We ran r2SCAN+rVV10 with HSE06 band edges on Pm-3m K3AuO(110) on P63mc MgTe(11-20) and found that its valence band offset Ev(film) − Ev(substrate) is 1.69 eV and its conduction band offset Ec(film) − Ec(substrate) is -0.0148 eV.

We ran r2SCAN+rVV10 on Fm-3m ScB12(110) on Fm-3m MgO(100) (remark: this method failed a lab check: work of separation) and found that its ideal work of separation is 1.08 J/m².

When the hexagonal Si₃N₄ (0001)/trigonal HfS₂ (0001) heterojunction is calculated with r2SCAN+rVV10 with HSE06 band edges, the valence band offset Ev(film) − Ev(substrate) is 0.989 eV and the conduction band offset Ec(film) − Ec(substrate) is 4.93 eV.

We ran r2SCAN+rVV10 on monoclinic Bi₂O₃ (010)/orthorhombic Ca₂SnO₄ (010) and found that its ideal work of separation is 0.815 J/m², its minimum interfacial distance is 2.27 Å and its interfacial dipole is 0.452 eV.